| Formula | Symmetry | Functional | Result |
|---|---|---|---|
| Co2FeAl | P4/mmm | r2SCAN | electrons per atom (filled shells, Co 3d) 7.9; band centre from the Fermi level (filled shells, Co 3d) -2.02 eV; electrons per atom (filled shells, Fe 3d) 6.6; band centre from the Fermi level (filled shells, Fe 3d) -3.12 eV; electrons per atom (filled shells, Al 3p) 2.5; band centre from the Fermi level (filled shells, Al 3p) -4.03 eV |
| monoclinic K3GaS3 (potassium gallium sulfide) | No. 14 | r2SCAN+rVV10 shifted to the HSE06 gap | refractive index at long wavelengths 1.92; electronic permittivity 3.70; refractive index at 589 nm 1.99; birefringence at long wavelengths 0.032; birefringence at 589 nm 0.036; Abbe number 21 |
| tetragonal WCrB2 (tungsten chromium boride) | No. 109 | r2SCAN | mean Bader basin volume (W) 12.9 Å³; mean Bader basin volume (Cr) 8.8 Å³; mean Bader basin volume (B) 8.0 Å³ |
| Y5MgIn6 | Immm | r2SCAN | absorption of a small sphere in water (400 to 700 nm) 15 μm²/μm³; absorption of a small sphere in water (700 to 1350 nm) 6.0 μm²/μm³ |
| tetragonal Ba2SrSb2 (barium strontium antimonide) | No. 127 | r2SCAN+rVV10 | quadrupole coupling size (Sr) 112 MHz; highest NQR line (Sr) 18.7 MHz; field gradient Vzz (Sb) -10.6 ×10²¹ V/m²; field gradient's asymmetry (Sb) 0.16; quadrupole coupling size (Sb) 139 MHz; highest NQR line (Sb) 41.3 MHz |
| monoclinic intermetallic Ni2Au3Zn4 | No. 12 | r2SCAN | states at the Fermi level per eV per atom of its element (Ni 3d) 0.53; states at the Fermi level per eV per atom of its element (Au 5d) 0.063; states at the Fermi level per eV per atom of its element (Zn 3d) 0.007 |
| orthorhombic intermetallic Sr3Sn4 | No. 63 | r2SCAN | reflectance (450 nm) 52 %; reflectance (550 nm) 50 %; reflectance (633 nm) 54 %; reflectance (650 nm) 53 % |
| monoclinic Pb2MnReO6 (lead manganese rhenium oxide) | No. 12 | r2SCAN+U | density 9.57 g/cm³ |
| monoclinic MnS4Se2W2 | No. 7 | r2SCAN+rVV10 | hole mass (along c) 1.1 m_e; hole mass (along b) 1.8 m_e |
| K2InNpBr6 | P21/c | r2SCAN+U | energy above hull 38 meV/atom; density 4.05 g/cm³ |
| orthorhombic AgScSe2 (silver scandium selenide) | No. 19 | r2SCAN | electron density of states mass 2.9 m_e; effective density of conduction states at 300 K 1.2e+20 per cm³; distance to the next conduction band 0.00 eV; hole mass 0.63 m_e; hole density of states mass 0.69 m_e; effective density of valence states at 300 K 1.4e+19 per cm³ |
| trigonal BaSrCu2P2 (barium strontium copper phosphide) | No. 164 | r2SCAN | field gradient Vzz (P) -2.28 ×10²¹ V/m²; field gradient's asymmetry (P) 0.00 |
| monoclinic CsGdNiS3 (cesium gadolinium nickel sulfide) | No. 11 | HSE06 | calculated band gap 1.07 eV |
| orthorhombic CeCuInS3 (cerium copper indium sulfide) | No. 63 | r2SCAN | mean Bader basin volume (Ce) 18.2 Å³; mean Bader basin volume (Cu) 13.1 Å³; mean Bader basin volume (In) 28.2 Å³; mean Bader basin volume (S) 27.8 Å³ |
| monoclinic Am5As2ClO10 | No. 12 | r2SCAN | mean electron mass 23.00 electron masses |
| triclinic C15H14N2O | No. 2 | r2SCAN+rVV10 | energy of formation -0.10 eV per atom |